Calculated properties

With LDA, we obtain for In2PSb [R3m] a mean atomic volume of 29.4 Å³/atom. Calculations on Sc3In3AlGaN8 [Cm] with PBE yield a mean atomic volume of 11.6 Å³/atom. With MACE-MPA-0 (machine-learned potential), we obtain for BaPbTiSnO6 [Pm, No. 6] a mean atomic volume of 13.9 Å³/atom. With revPBE, we obtain for Cd2YBiO4Br2 [Pm, No. 6] a mean atomic volume of 23.4 Å³/atom.